First-principles data

| Formula | System | Functional | Remark | ETS relative to the gas-phase reactant [eV] |
|---|---|---|---|---|
| the reaction CH3OH* → CH2OH* + H* on Rh(111) precovered with 11.9 F per nm² | 1.01 nm² cell | optB88-vdW//rev-vdW-DF2 | the same calculation in rev-vdW-DF2 missed its lab check on clean surfaces' barriers; the barrier may be too high, as the path starts above the reactants' lowest state; any barrier to entering the layer is left out; only an estimate, as no saddle converged | 0.15 |